DFT results

With DFT-PBE, we obtain for LiLu4AlSe8 (space group F-43m) a reciprocal of the direction-averaged inverse hole effective mass of 0.383 m0.